Calculated properties

MACE-MPA-0 (machine-learned potential) predicts that rutile germanium dioxide ([100] axis strained uniaxially by -2%) has a strain energy of 2.421 meV per atom and a uniaxial normal stress (compression negative) of -3.986 GPa.
PBE+D3(BJ) predicts that rhombohedral ordered CdSe0.5Te0.5 (space group R3m) (+1% biaxial strain parallel to (0001)) has a strain energy of 1.417 meV per atom and a mean in-plane stress σ∥ (positive = tensile) of 0.703 GPa.
MACE-MPA-0 (machine-learned potential) gives rock-salt vanadium monoxide (space group Fm-3m) (-3% biaxial strain parallel to (110)) a strain energy of 15.48 meV per atom and a mean in-plane stress σ∥ (positive = tensile) of -8.047 GPa.
PBEsol+D3(BJ) gives wurtzite BeO (space group P63mc) (+1.6% uniaxial strain along [0001]) a strain energy of 2.563 meV per atom and a uniaxial normal stress (compression negative) of 7.275 GPa.